r2SCAN+rVV10 predicts that zinc tin trioxide (space group No. 12) has a D_calc of 6.308 g cm⁻³, a mean nearest-neighbor separation of 1.975 Å, a length of lattice vector a of 10.82 Å, a b-axis length of 3.200 Å, a lattice parameter c of 7.389 Å and a β (conventional cell) of 107.1 deg.
GGA-PBEsol gives Pt5Al intermetallic (space group No. 65) an E_f of -0.5 eV per atom.